Computed values

| Crystal | Space group | Case | measured | Functional | Remark | Result |
|---|---|---|---|---|---|---|
| PtS₂SeSnTe | P1, triclinic | - | - | vdW-DF3-opt1 | doubtful: it includes the strain energy of another functional's geometry | heat of formation -0.39 eV/atom |
| LiTa₂ | P2₁/m, monoclinic | - | - | HSE06 | - | bulk modulus B 83 GPa |
| HfMo₂Si₂Zr | I4mm, tetragonal | - | - | PET-MAD-S 1.6 (machine-learned potential) | - | heat of formation -0.66 eV/atom |
| Mg₃Pd₄Zr | P4/mmm, tetragonal | - | - | r²SCAN | - | near-Fermi-level density of states (DOS, window half-width ≈ 0.2 eV) 0.487 states/eV per atom |
| Ag₂CaSi₂ | I4/mmm, tetragonal | - | - | PBEsol | - | average volume per atom 18.5 A^3/atom |
| AlGa₃N₂P₂ | P3m1, trigonal | lattice fixed to that of Ga₃AlN₂As₂ | - | optB88-vdW | - | theoretical energy band gap 0.00 eV |
| Cs2CaI4 | I4/mmm | +1.6% biaxial strain in the (001) plane, other dimensions held | - | LDA | - | theoretical energy band gap 3.41 eV |
| Ba₃O₉Sc₄ | R-3m, rhombohedral | - | - | r²SCAN | - | static dielectric constant 26.1 |
| B19 AuTi martensite | - | +0.5% (001) biaxial strain | - | AM05 | - | net magnetization 0.22 μB/atom |
| Au₅Co | Cmmm, orthorhombic | - | - | PBEsol | not the ground state | lowest ω_opt(Γ) (< 0 if imaginary) 67.78 1/cm |
| PbSr₂ | Fm-3m, cubic | - | - | PBEsol | - | lowest ω_opt(Γ) (< 0 if imaginary) 87.76 1/cm; mean κ_lat (T = 300 K) 2.388 W m⁻¹ K⁻¹; average lattice thermal conductivity of the isotopically pure crystal at 300 K 2.393 W m⁻¹ K⁻¹ |
| rutile SnO2 | P42/mnm | -1% biaxial strain in the (110) plane | SnO2 (P42/mnm): band gap 3.6 eV (n-type) | PBEsol+D3 | - | theoretical energy band gap 1.17 eV |
| Mo₂NiRh₃ | P-6m2, hexagonal | - | - | PET-OMat-S (machine-learned potential) | - | modulus of rigidity (Hill average) 94.16 GPa; E_Hill 248.0 GPa; elastic constant C11 340.8 GPa; elastic constant C12 168.0 GPa; elastic constant C13 154.7 GPa; elastic constant C33 401.5 GPa |
| Ag₃MnS₄ | I-42m, tetragonal | - | - | PBEsol | - | heat of formation -0.19 eV/atom |
| C₅Si₃Zr₂ | Imm2, orthorhombic | - | - | PET-OMat-S (machine-learned potential) | without LO-TO splitting | highest phonon wavenumber at q = 0 (without LO–TO splitting) 867 1/cm |
| AgAl₃Ti₂ | P3m1, trigonal | - | - | rSCAN | - | near-Fermi-level density of states (DOS, window half-width ≈ 0.2 eV) 0.656 states/eV per atom |
| HfTaNbMo3 | Cmm2 | - | - | PBEsol | - | average volume per atom 16.8 A^3/atom |
| Be₃PbS₃Se | P3m1, trigonal | - | - | BLYP+U | doubtful | relative permittivity εr (electronic contribution, averaged over directions) 7.412; zero-frequency electronic refractive index (directional average) 2.722 |
| BaLaIr2Ge6 | Amm2 | on the lattice of BaSrIr2Ge6 | - | r2SCAN+SOC | - | near-Fermi-level density of states (DOS, window half-width ≈ 0.2 eV) 0.309 states/eV per atom |
| Cd₃Hg₂SeTe₄ | R3m, rhombohedral | -2.4% (10-10) biaxial strain | - | r²SCAN | - | average volume per atom 33.2 A^3/atom |
| PtPd | I41/amd | - | - | PBEsol | - | ρ0λ within the basal plane 4.239 10⁻¹⁶ Ω m²; ρλ figure of merit for c-axis transport 4.897 10⁻¹⁶ Ω m²; E − E(CuPt-type) 14.05 meV atom⁻¹ |
| AuHfIrSn | I-4m2, tetragonal | - | - | PBEsol | doubtful: the cell is unstable against strain in DFT | elastic constant C11 213.2 GPa; elastic constant C12 140.3 GPa; elastic constant C13 163.8 GPa; elastic constant C33 225.2 GPa; elastic constant C44 45.61 GPa |
| GeLu₂MgO₆ | R3, rhombohedral | - | - | r²SCAN | without LO-TO splitting | highest phonon wavenumber at q = 0 (without LO–TO splitting) 688 1/cm |
| LiBaInSb2 | I-4m2 | - | - | ωB97X | doubtful: the run may have ended in a false, metastable or unconverged electronic or spin state | theoretical energy band gap 3.72 eV |